Simulation summary

Within r2SCAN, VSbO5 in C2/c (at 600 K) is found to have a cubic-to-harmonic force ratio in percent at classical thermal displacements of 21, a four-phonon scattering as a percentage of all scattering of heat-carrying phonons of 40 and a percent of lattice heat conduction due to interband phonon tunneling of 25.